- junction between β-Ga1.5Al0.5O3 and β-In0.5Al1.5O3 (substrate: β-Ga1.5Al0.5O3(001)): a dielectric-dependent hybrid with spin–orbit coupling conduction band offset (β-In0.5Al1.5O3 relative to β-Ga1.5Al0.5O3) 0.346 eV, theoretical bandgap of β-Ga1.5Al0.5O3 5.547 eV, theoretical bandgap of β-In0.5Al1.5O3 6.140 eV
- TaB₂(101̄2) [P6/mmm] on CuAlS₂(110) [I4̄2d]: r2SCAN+rVV10 minimum distance across the interface d_min 2.06 angstrom, interfacial dipole -0.53 eV
- AlN(0001) contacted by CaGe₂: r2SCAN with HSE06 band edges (remark: this method failed its lab check) electron injection barrier 2.02 eV, hole injection barrier 3.58 eV
- Ni₃P(110) [I4̄] on a GaN(110) [F4̄3m] substrate: r2SCAN+rVV10 with HSE06 band edges (remark: this method failed a lab check: a barrier's change between two metals on one substrate) electron injection barrier 1.09 eV, hole injection barrier 1.92 eV
- Y₅Si₃(0001) [P6₃/mcm] on MoS₂(0001) [P6₃/mmc]: r2SCAN+rVV10 (remark: this method failed a lab check: work of separation) ideal work of separation (W_sep) 1.24 J/m2
- crystalline Os₃Pd on a-Al₂O₃, with 2 interfacial O atoms per nm²: r²SCAN (remark: a learned potential made the glass) work function Φ of the detached electrode 5.649 eV, unrelaxed work of separation 1.639 J/m2
- diamond(001) contacted by ScAl₃: r2SCAN with HSE06 band edges (remark: this method failed its lab check) electron injection barrier 3.87 eV, hole injection barrier 1.42 eV
- ScAl₃N₄(010) [Cm] [wurtzite (11-20)] on ZrS₃(001) [P2₁/m]: r2SCAN+rVV10 ideal work of separation (W_sep) 0.39 J/m2, minimum distance across the interface d_min 2.76 angstrom, interfacial dipole 0.06 eV
- MoP(0001) [P6̄m2] on a GdTaO₄(001) [P2/c] substrate: r2SCAN+rVV10 with HSE06 band edges (remark: this method failed a lab check: a barrier's change between two metals on one substrate; 4f levels left out) electron injection barrier 1.78 eV, hole injection barrier 3.82 eV
- a-Al₀.₆Hf₀.₄O₁.₇ on InGaAs₂: dielectric-dependent PBE0 (remark: a learned potential made the glass; this method failed its lab check) theoretical energy gap of the insulator 6.811 eV
- a-La₀.₉Nb₀.₁O₁.₆ on GaN: dielectric-dependent PBE0 (remark: a learned potential made the glass) theoretical energy gap of the insulator 5.096 eV
- Si(111) contacted by WSi₂, with Te segregation: r2SCAN with HSE06 band edges (remark: this method failed its lab check) electron injection barrier 0.42 eV, hole injection barrier 0.70 eV